{"compound": "Cs2HfZrBr6", "space_group": "P-3m1", "method": "PET-OMat-S (machine-learned potential)", "lowest optical phonon at the zone centre (negative if imaginary) [cm⁻¹]": -39.00}